DFT results

When matlockite (PbClF) in P4/nmm, tetragonal is calculated with r2SCAN+rVV10, the theoretical density is 7.24 g/cm^3, the energy relative to the most stable decomposition products is -47 meV atom⁻¹ and the E<sub>coh</sub> is 3.86 eV/atom. Experimentally, PbClF (P4/nmm) has a density of 7.12 g/cm³ (matlockite, measured specific gravity).